DFT results

Within LAK, SnZnSSe (space group P3m1) is found to have a directionally averaged hole effective mass (harmonic mean) of 0.449 m₀.
C10H4F2O2Te (space group Pnma) was studied in DFT (LDA), where its directionally averaged hole effective mass (harmonic mean) equals 5.543 m₀.
SrCdYTaO6 (space group F-43m) (constrained to the SrMgYTaO6 lattice) was studied in SCAN+rVV10, where its directionally averaged hole effective mass (harmonic mean) equals 0.557 m₀.
CsGeTaS5 (space group P-1) ((001) plane strained biaxially by +2.4%) was studied in DFT-PBEsol (remark: doubtful), where its directionally averaged hole effective mass (harmonic mean) equals 1.268 m₀.
Within MVS, ordered MgTiIrIn0.5Al0.5 (space group P-4m2) is found to have a directionally averaged hole effective mass (harmonic mean) of 0.682 m₀ and a median energy of optical transitions of 2.798 eV.
Within HSE12s, GdSbO4 (space group P2/c) (remark: doubtful) is found to have a directionally averaged hole effective mass (harmonic mean) of 1.716 m₀.
Within mTASK, Cd5OS4 (space group I-4m2) is found to have a directionally averaged hole effective mass (harmonic mean) of 0.492 m₀.
NaNbS2 (space group P-6m2) (-1% biaxial strain in the (0001) plane) was studied in DFT-r2SCAN, where its directionally averaged hole effective mass (harmonic mean) equals 0.668 m₀, its energy difference ΔE with respect to the unstrained lattice equals 2.402 meV atom⁻¹ and its average in-plane stress (tensile positive) equals -2.176 GPa.
RbCuF6 (space group R-3m) (constrained to the RbAgF6 lattice) was studied in DFT-PBEsol (remark: doubtful), where its directionally averaged hole effective mass (harmonic mean) equals 4.883 m₀.
Within LAK, paratellurite (tellurium(IV) oxide) ((001) plane strained biaxially by +2%) is found to have a directionally averaged hole effective mass (harmonic mean) of 2.759 m₀, a median energy of optical transitions of 6.654 eV, an energy difference ΔE with respect to the unstrained lattice of 2.602 meV atom⁻¹ and an average in-plane stress (tensile positive) of 1.649 GPa.
Within r2SCAN+rVV10, C2Cl4N3P (space group Cmcm) (at 1.5 GPa) is found to have a directionally averaged hole effective mass (harmonic mean) of 1.539 m₀.
Within DFT-PBEsol, Na2ScH5 (space group P4/mmm) is found to have a directionally averaged hole effective mass (harmonic mean) of 0.817 m₀.
Na2H4InO4I (space group P4/nmm) was studied in GAM (remark: doubtful), where its directionally averaged hole effective mass (harmonic mean) equals 1.557 m₀.
ordered Cd0.2Zn0.8S0.4Se0.6 (space group R3m) ((0001) plane strained biaxially by +1.2%) was studied in DFT-PBEsol, where its directionally averaged hole effective mass (harmonic mean) equals 0.255 m₀, its energy difference ΔE with respect to the unstrained lattice equals 2.161 meV atom⁻¹ and its average in-plane stress (tensile positive) equals 1.444 GPa.
Cu4P3Se4 (space group P-1) was studied in DFT-PBEsol, where its directionally averaged hole effective mass (harmonic mean) equals 0.865 m₀.
C20H20S2 (space group P-1) was studied in rMGGAC (remark: doubtful), where its directionally averaged hole effective mass (harmonic mean) equals 5.942 m₀.
Within rev-vdW-DF2, C7H8Cl2O4 (space group C2) (remark: doubtful) is found to have a directionally averaged hole effective mass (harmonic mean) of 8.110 m₀.
Within r2SCAN+D3(BJ), diphosphorus trisulfide (P2S3) (space group Pnma) is found to have a directionally averaged hole effective mass (harmonic mean) of 0.622 m₀.
Within DFT-PBEsol, MgZn5Te6 (space group P3m1) is found to have a directionally averaged hole effective mass (harmonic mean) of 0.237 m₀, a Voigt–Reuss–Hill shear modulus of 21.02 GPa, a Young's modulus (Voigt–Reuss–Hill average) of 54.96 GPa, an elastic constant C11 of 78.73 GPa and an elastic constant C12 of 34.97 GPa.
ScGe2BiTe5 (space group P3m1) (-2% biaxial strain in the (0001) plane) was studied in GLLB-SC, where its directionally averaged hole effective mass (harmonic mean) equals 0.267 m₀.
KAgO2 (space group Pmmm) was studied in DFT-r2SCAN, where its directionally averaged hole effective mass (harmonic mean) equals 1.702 m₀.
Al8PAs3Sb4 (space group C2) (+1.5% uniaxial strain along [010], other dimensions held) was studied in DFT-PBEsol, where its directionally averaged hole effective mass (harmonic mean) equals 0.210 m₀.
Within r2SCAN-L, selenium monosulfide (SeS) (space group C2) is found to have a directionally averaged hole effective mass (harmonic mean) of 0.986 m₀.
Within SCAN, C18H10Br2N2 (space group P21/c) is found to have a directionally averaged hole effective mass (harmonic mean) of 2.887 m₀.
Within r2SCAN+rVV10, HfZrGeO6 (space group P3m1) is found to have a directionally averaged hole effective mass (harmonic mean) of 1.038 m₀.
alpha-AgGaO2 (space group R-3m) (+1.6% uniaxial strain along [0001]) was studied in TASK (remark: doubtful), where its directionally averaged hole effective mass (harmonic mean) equals 0.749 m₀.
Mg2CuAlTe4 (space group I-42m) was studied in DFT (LDA), where its directionally averaged hole effective mass (harmonic mean) equals 0.439 m₀.
Within r2SCAN+SOC, potassium tantalum oxide (KTaO3) (space group Pm-3m) (remark: doubtful) is found to have a directionally averaged hole effective mass (harmonic mean) of 1.474 m₀.
Within DFT (LDA), C9H3Cl2NO2S (space group C2/c) (at 1.5 GPa) (remark: doubtful) is found to have a directionally averaged hole effective mass (harmonic mean) of 5.975 m₀.
RbInI4O12 (space group C2) was studied in DFT-PBEsol (remark: doubtful), where its directionally averaged hole effective mass (harmonic mean) equals 2.372 m₀.
CdGeI4 (space group C2/m) was studied in rev-vdW-DF2 (remark: doubtful), where its directionally averaged hole effective mass (harmonic mean) equals 0.832 m₀.
Within DFT-r2SCAN, Cs2LaYO4 (space group P2/m) is found to have a directionally averaged hole effective mass (harmonic mean) of 1.106 m₀ and a median energy of optical transitions of 9.400 eV.